Calculated properties

In4N3As (space group No. 6), cell parameters taken from In4N3P / DFT-PBEsol (remark: without LO-TO splitting) / highest phonon wavenumber at q = 0 (without LO–TO splitting): 547 cm⁻¹
Au3Cu5 (space group No. 65) / DFT (LDA) / cell volume per atom: 13.2 Å3/atom
CsNa2As (space group Fm-3m) / DFT-HSE06 / theoretical Eg: 1.18 eV
K2SeS (space group No. 186), +4.5% isotropic strain within the (0001) plane / DFT-PBEsol / lowest optical phonon frequency at Γ (imaginary shown as negative): 36.84 cm⁻¹
In3AlNP3 (space group No. 8) / DFT-PBEsol / cell volume per atom: 21.0 Å3/atom
Ge2Si2C (space group No. 160) / SCAN (remark: doubtful: it includes the strain energy of another functional's geometry) / ΔHf: 0.38 eV per atom
NaLuPo2 (space group R-3m) / TASK / electron effective mass m*: 0.46 mₑ
CsBr (space group P63/mmc), started as P63/mmc / SCAN+rVV10 / cell volume per atom: 46.7 Å3/atom